HfZrO4 [Pc], Y on Zr's site next to interstitial H, net spin 1 μB at charge -1 and 0 μB at charge -2, in a metastable form at charge -1
functional: r2SCAN + one-dimensional multiphonon theory with HSE06 coupling
remark: one charge is never the lowest (negative U); from an extrapolated curve; such values missed their lab check badly, and real capture can be far faster
σn(T = 300 K) for direct multiphonon capture of an electron at a defect of charge -1: 6.1e-18 cm²